DFT results

LDA gives NbW4Mo5 (space group P4/mmm, tetragonal) (remark: doubtful) a near-Fermi-level density of states (DOS, window half-width ≈ 0.2 eV) of 0.587 states/eV per atom.
r²SCAN predicts that Fe2Pt5Zn (space group I4/mmm, tetragonal) has a near-Fermi-level density of states (DOS, window half-width ≈ 0.2 eV) of 0.610 states/eV per atom, a spin polarization ratio near the Fermi energy of -28.28 % and a maximum local spin moment of 3.326 μB.
r²SCAN+SOC predicts that Y2Al3Si2 (space group C2/m, monoclinic) ((100) biaxial strain, ε = -1.2%) has a near-Fermi-level density of states (DOS, window half-width ≈ 0.2 eV) of 0.279 states/eV per atom.
HSE06 gives Sr2HfZrSb4 (space group P2/m, monoclinic) (at the lattice parameters of Ca2HfZrSb4) a near-Fermi-level density of states (DOS, window half-width ≈ 0.2 eV) of 0.136 states/eV per atom.
r²SCAN+D3(BJ) predicts that hexagonal TeSb2 (space group P-3m1) (at 1 GPa) has a near-Fermi-level density of states (DOS, window half-width ≈ 0.2 eV) of 0.074 states/eV per atom.
PBEsol gives SnNi4S4 (space group I-42m) a near-Fermi-level density of states (DOS, window half-width ≈ 0.2 eV) of 0.751 states/eV per atom, a second-order elastic constant C11 of 141.6 GPa, a second-order elastic constant C12 of 79.43 GPa, a second-order elastic constant C13 of 88.49 GPa, a second-order elastic constant C33 of 186.7 GPa and a second-order elastic constant C44 of -0.01 GPa.
r²SCAN predicts that YScSe (space group P4/nmm, tetragonal) has a near-Fermi-level density of states (DOS, window half-width ≈ 0.2 eV) of 0.761 states/eV per atom.
PBEsol predicts that BaNbS3 (space group Pm-3m) (+1.5% biaxial strain in the (001) plane, other dimensions held) has a near-Fermi-level density of states (DOS, window half-width ≈ 0.2 eV) of 0.290 states/eV per atom, an E_strain of 6.354 meV per atom and an average in-plane stress (tensile positive) of 3.026 GPa.
optPBE-vdW gives MgTaRh2 (space group P4/mmm, tetragonal) a near-Fermi-level density of states (DOS, window half-width ≈ 0.2 eV) of 0.888 states/eV per atom and an average electron speed at the Fermi level of 3.200 10⁵ m/s.
rSCAN predicts that W6PtRh (space group P4/mmm, tetragonal) has a near-Fermi-level density of states (DOS, window half-width ≈ 0.2 eV) of 0.858 states/eV per atom.
vdW-DF-cx predicts that FeCo2Pd (space group P4/mmm, tetragonal) (at the lattice parameters of FeCo2Ni) has a near-Fermi-level density of states (DOS, window half-width ≈ 0.2 eV) of 0.982 states/eV per atom, an average electron speed at the Fermi level of 3.110 10⁵ m/s, a spin polarization ratio near the Fermi energy of -31.75 % and a maximum local spin moment of 2.526 μB.
r²SCAN+SOC predicts that Co2Ag (space group I4/mmm) has a near-Fermi-level density of states (DOS, window half-width ≈ 0.2 eV) of 0.669 states/eV per atom, a maximum local spin moment of 1.851 μB and a maximum magnitude of the site-projected orbital moment of 0.082 μB.